Computed values

Crystal, Space group, System, Functional, Result
TiNbMo2, Imm2, "(010) surface, 4.4 Å film", PBEsol, density of states within about 0.2 eV of the Fermi level 1.289 states/eV per atom
tantalum carbide Ta2C, Pbcn, "(001) face, 5.4 Å film", PBEsol, mean distance to the nearest neighbour 2.084 Å; distance between the film's outermost nuclei 3.882 Å; shortest distance between two atoms 2.052 Å
wurtzite InP, P6_3mc, "Pb substitutional on In, 1 in 18", PET-OMat-S (machine-learned potential), substitution energy 1.24 eV
Sn2PbSiGe4, Pm, -, r2SCAN, volume 27.5 Å³ per atom
WTi2Si5Ge, C2, -, PBEsol, formation energy -0.56 eV per atom
Cs3SbAsI9, P3m1, -, PBE, theoretical widest gap near the Fermi level 1.562 eV; theoretical gap between filled and empty levels 1.562 eV
iridium nickel silicide IrNiSi2, Pmn2_1, "(100) face, 5.2 Å film", MACE-MPA-0 (machine-learned potential), surface energy 1.90 J/m²
ordered In0.5Ga0.5P0.5As0.5, Pm, "(010) face, 6.1 Å film", PET-OMat-S (machine-learned potential), surface energy 0.57 J/m²
tin silicide SnSi2, C2/m, "As substitutional on Sn (next to 1 Si and 3 Sn), 25% As", PBEsol, density of states within about 0.4 eV of the Fermi level 0.279 states/eV per atom
Au-Ag compound Au2Ag, -, "(0001) thin film, about 14 Å thick ({111} on the underlying cubic axes)", WC, density of states within about 0.2 eV of the Fermi level 0.278 states/eV per atom
neodymium lanthanum telluride NdLaTe6, Amm2, "two-dimensional (2D) nanosheet, 2 layers", PBE+D3(BJ), largest spin moment on one atom 3.162 μB
wurtzite AlP, -, "(10-10) face, 13.4 Å film", MACE-MPA-0 (machine-learned potential), surface energy 0.78 J/m²